Calculated properties

| crystal | space group | theory | result |
|---|---|---|---|
| NaAgAu2Br6 | No. 1 | r2SCAN+rVV10 | silver electric field gradient (V_zz) 4.35 ×10²¹ V/m² |
| Hf2RhAu6 | No. 12 | r²SCAN | hafnium electric field gradient (V_zz) -4.28 ×10²¹ V/m²; EFG asymmetry parameter η at the Hf site 0.16 |